First-principles data

copper silver aluminum oxide (Cu3AgAl4O8) [R-3m] / PBEsol+U (remark: doubtful: it includes the strain energy of another functional's geometry) / CuAlO2–AgAlO2 mixing energy (R-3m endmembers as reference): 12.38 meV atom⁻¹